SevenNet-l3i5 (machine-learned potential) predicts that hexagonal AgCaAs [P63/mmc, No. 194] (+3% uniaxial strain along [11-20], other dimensions held) has an energy relative to the unstrained cell of 6.739 meV/atom and a uniaxial stress, positive in tension of 2.990 GPa. PBE predicts that AuCuSn8 [C222] (-1.6% uniaxial strain along [010]) has an energy relative to the unstrained cell of 0.999 meV/atom and a uniaxial stress, positive in tension of -0.734 GPa. GFN1-xTB (tight binding) gives Al5P2As3 [R3m] (+1% biaxial strain in the (0001) plane) an energy relative to the unstrained cell of 1.859 meV/atom and a mean in-plane stress, positive in tension of 1.364 GPa. PET-OMat-S (machine-learned potential) gives orthorhombic Ti3Ca2BaO9 [Cmmm, No. 65] (+0.5% biaxial strain in the (100) plane) an energy relative to the unstrained cell of 0.634 meV/atom and a mean in-plane stress, positive in tension of 1.642 GPa. PBE predicts that LiRuN [P63mc] (+1.6% biaxial strain in the (0001) plane) has an energy relative to the unstrained cell of 8.135 meV/atom and a mean in-plane stress, positive in tension of 6.395 GPa. MACE-MPA-0 (machine-learned potential) predicts that a sheet of VSe2 (-3% uniaxial strain along a shortest lattice vector) has an energy relative to the unstrained cell of 5.466 meV/atom and a uniaxial stress, positive in tension of -1.821 N/m. r2SCAN+D3(BJ) gives cinnabar-type HgSe (+4.5% biaxial strain in the (10-10) plane) an energy relative to the unstrained cell of 11.62 meV/atom and a mean in-plane stress, positive in tension of 1.453 GPa. rigid-ion Morse (force field) gives SnGe3O8 [P2] (+1% uniaxial strain along [001]) an energy relative to the unstrained cell of 1.099 meV/atom and a uniaxial stress, positive in tension of 3.543 GPa.